formula; symmetry; method; remark; result
monoclinic B2Cu5O10Sn; P21/c; DFT (r2SCAN); -; "dNN(B–O) 1.36 Å; dNN(Cu–O) 1.87 Å; dNN(Sn–O) 2.01 Å"
Sr2USe4; Pbam; r2SCAN+rVV10; -; "hole effective mass along [001] 0.93 m_0; mh* (∥ a) 9.1 m_0"
CaLa5Ga3; P63/mcm; DFT (r2SCAN); -; "width of the hyperbolic region 0.00 eV; mean imaginary part of the interband dielectric function from 800 to 2500 nm 40"
monoclinic Ag5Ba2S6Tb; C2/m; DFT (r2SCAN); -; volume 23.3 Å3/atom
Na2Tl2P2S6; C2/m; r2SCAN+rVV10; -; "rigidity modulus 9.3 GPa; Young's modulus 25.0 GPa; Poisson ratio (ν) 0.34; crystallographic density Dx 3.90 g/cm^3; bulk modulus 24.3 GPa; A^U 2.4"
Rb2Ag2ZrSeS3; P1; r2SCAN+rVV10; -; valence-band separation Ev1 − Ev2 0.14 eV
tetragonal K2LiO4Sb; I-4; DFT (r2SCAN); -; volume 16.2 Å3/atom
monoclinic GdO3Rb3; C2/m; hybrid DFT (HSE06); -; computed band gap 3.39 eV
Cm2MoN4; Fddd; DFT (r2SCAN); -; "energy above hull (E_hull) 0.0 meV per atom; cohesive energy 5.85 eV/atom; crystallographic density Dx 9.83 g/cm^3; total magnetic moment 0.00 μB per formula unit; ΔHf (incl. SOC) -1.220 eV/atom"
triclinic C15H12N4S; P-1; r2SCAN+rVV10; -; "EFG Vzz (S) 20.7 ×10²¹ V/m²; sulfur electric field gradient (EFG) asymmetry parameter 0.75; unsigned quadrupole coupling constant (QCC) of S 34.8 MHz; highest S NQR frequency 18.9 MHz"
LaPd4GaAl2; R-3m; DFT (r2SCAN); -; formation energy from the elements -0.81 eV/atom
orthorhombic In4PtSr; Cmcm; DFT (r2SCAN); metallic, and in good metals electrons carry most of the heat; "ratio of bulk modulus to shear modulus 2.02; longitudinal wave speed cL 3.49 km/s; vt 1.90 km/s; average elastic wave velocity vm 2.12 km/s; TD 217 K; minimal lattice thermal conductivity (k_min) 0.48 W m-1 K-1"
rhombohedral AuSbTe2; R-3m; hybrid DFT (HSE06); -; computed band gap 0.00 eV
monoclinic ClIn5S5; P21/m; DFT (r2SCAN); -; "conduction-band density-of-states effective mass 0.90 m_0; effective DOS Nc (T = 300 K) 2.2e+19 cm⁻³; splitting between the lowest and second-lowest conduction bands 0.06 eV; effective mass of holes 1.3 m_0; hole DOS mass mdh 1.8 m_0; effective DOS Nv (T = 300 K) 5.8e+19 cm⁻³"
orthorhombic Cl2Fe2O; Fddd; r2SCAN+U; -; "EFG Vzz (Fe) 9.24 ×10²¹ V/m²; iron electric field gradient (EFG) asymmetry parameter 0.74; EFG Vzz (O) -3.09 ×10²¹ V/m²; oxygen electric field gradient (EFG) asymmetry parameter 0.39; unsigned quadrupole coupling constant (QCC) of O 1.91 MHz; highest O NQR frequency 0.558 MHz"
tetragonal CMo2PrSi2; P4/mmm; DFT (r2SCAN); -; "EFG Vzz (C) 2.81 ×10²¹ V/m²; carbon electric field gradient (EFG) asymmetry parameter 0.00"
MnPdTe4; C2/m; r2SCAN+rVV10; -; ρλ along the worst axis 34.0 ×10⁻¹⁶ Ω m²
orthorhombic CuF4LiNa; Imma; DFT (r2SCAN); -; energy separation to the next valence band of the same spin 0.39 eV
C8H10Li4O13; C2221; r2SCAN+rVV10 shifted to the HSE06 gap; -; "photon energy hν at the 1 per micron onset of direct absorption 6.44 eV; computed onset energy in excess of the band gap Eg 0.14 eV; photon energy hν at the 10 per micron onset of direct absorption 6.91 eV; direct absorption coefficient at 589 nm 0.00 per μm; ideal solar cell efficiency η (thickness L = 0.5 μm, direct absorption) 0.0 %"
trigonal Co8HfNb3; P3m1; DFT (r2SCAN); -; "EFG Vzz (Hf) 1.05 ×10²¹ V/m²; hafnium electric field gradient (EFG) asymmetry parameter 0.00; unsigned quadrupole coupling constant (QCC) of Hf 85.8 MHz; highest Hf NQR frequency 18.4 MHz"
Cd3SiO5; P4/nmm; hybrid DFT (HSE06); -; computed band gap 2.52 eV
ScNiPdAl; F-43m; DFT (r2SCAN); -; "C11 192 GPa; C12 118 GPa; C44 63.4 GPa"
monoclinic C8H8Cl2N2; P21/c; r2SCAN+rVV10; -; "hole band mass in a direction inclined at 2° to [100] 4.7 m_0; hole eff. mass (b direction) 22 m_0"
monoclinic Ba5LaS6; C2/m; r2SCAN+rVV10; -; "unscreened intraband plasma energy 2.42 eV; smallest principal Drude plasma energy ħω_p 2.28 eV; lowest plasmon excitation energy 1.16 eV; interband absorption onset energy 3.26 eV; width of the transparency window above the plasmon 2.10 eV; αs (opaque sample) 77 %"
triclinic C4H6Ag2F6O7S2; P-1; r2SCAN+rVV10; -; "dNN(H–O) 0.98 Å; dNN(H–C) 1.09 Å; dNN(C–F) 1.33 Å; dNN(O–S) 1.45 Å; dNN(Ag–O) 2.39 Å"
Nb2Pt9Ga; P4/mmm; DFT (r2SCAN); -; "C_abs/V of a small sphere in water (400–700 nm) 7.1 μm²/μm³; C_abs/V of a small sphere in water (700–1350 nm) 3.0 μm²/μm³"
C6H2Br2Cl3NO; P21/c; r2SCAN+rVV10; -; "dNN(H–N) 1.02 Å; dNN(C–H) 1.08 Å; dNN(C–O) 1.22 Å; dNN(C–N) 1.34 Å; nearest-neighbour spacing d(C–C) 1.39 Å; dNN(C–Cl) 1.76 Å"
tetragonal NiPt2Ti; P4/mmm; DFT (r2SCAN); -; "dNN(Ni–Pt) 2.68 Å; dNN(Ti–Pt) 2.68 Å"
Sr4Ag2Au5; P2/m; DFT (r2SCAN); -; "CIELAB lightness 77; a* value -3; CIE b* 1; metric chroma C*ab 3"
hexagonal AlHf6Sn2; P-62m; DFT (r2SCAN); -; "reflectivity at 450 nm 45 %; reflectivity at 550 nm 57 %; reflectivity at 633 nm 59 %; reflectivity at 650 nm 59 %"
hexagonal BaCu2Sr; P63mc; r2SCAN+rVV10; -; "unscreened intraband plasma energy 2.88 eV; lowest plasmon excitation energy 7.07 eV; −ε′/ε″ (633 nm) 1.4; αs (opaque sample) 37 %; daylight transmission at 10 nm thickness 52 %; width of the hyperbolic region 0.00 eV"
YbYAl6(BO3)8; R32; DFT (r2SCAN); -; hole eff. mass (ab plane) 34 m_0